With rev-vdW-DF2, we obtain for the reaction Ru(tmm)(CO)* → Ru(tmm)* + CO* on Ru(10-15) (tmm: trimethylenemethane) a TS Ru···C distance (bond cleavage) of 2.66 angstrom, an imaginary frequency of the transition state (magnitude, rigid slab) of 131 cm⁻¹, a net charge on the adsorbate at the saddle point (Bader partitioning) of -0.59 e and an E_ZPE(TS) − E_ZPE(IS) of -0.03 eV.